Simulation summary

crystal & symmetry & system & lab value & theory & remark & ionization potential (IP) [eV] \\
\hline
(110) Fr$_{2}$RbLuF$_{6}$ surface & Fm$\bar{3}$m, no. 225 & film thickness 6.8 Å & - & DFT-HSE06 & - & 8.14 \\
Hg5SeTe4 & I-4 & (100) surface, 10.2 Å film & - & DFT-r2SCAN & - & 5.50 \\
(010) Sr2CoReO6 surface & P2_1/c & t_film = 5.5 Å & - & DFT-r2SCAN & not the ground state & 4.14 \\
(11$\bar{2}$0) Ga$_{2}$Al$_{3}$As$_{2}$Sb$_{3}$ surface & R3m, no. 160 & film thickness 8.4 Å & - & DFT-HSE06 & - & 5.28 \\
CoPSe & P213 & (001) surface, 13.8 Å film & - & DFT-HSE06 & - & 5.67 \\
ordered W$_{0.6}$Mo$_{0.4}$S$_{2}$ & - & neutral W antisite on the Mo site (site 1 of 2) in a sheet, periodic cell with 30 atoms & - & DFT-HSE06 & - & 6.20 \\
(010) MgHg$_{4}$SeTe$_{4}$ surface & Imm2, no. 44 & film thickness 9.1 Å & - & N12-SX & doubtful: the cells may differ in a second way, such as a distortion that only some of them made, so their differences needn't come from the stated change & 5.23 \\
(110) Zn$_{2}$OSe surface & I$\bar{4}$2d, no. 122 & film thickness 3.6 Å & - & DFT-r2SCAN & - & 6.36 \\
YFeF$_{6}$ & - & Co atom occupying a Fe lattice site in a sheet, with 25% cobalt & - & DFT-HSE06 & - & 10.31 \\
(110) CaCuAs surface & I4$_{1}$md, no. 109 & film thickness 7.2 Å & - & DFT-PBEsol & - & 4.04 \\
(110) CuSbS$_{2}$ surface & C2/c, no. 15 & film thickness 9.8 Å & CuSbS2 (Pnma): ionisation energy = 4.98 eV (surface cleaned in vacuo, no thermal treatment, Sb- and S-rich surface, XPS) & DFT-PBEsol & - & 4.78 \\
(110) Gd$_{2}$Ge$_{2}$O$_{7}$ surface & C2/m, no. 12 & film thickness 11.1 Å & - & HSEsol & - & 7.40 \\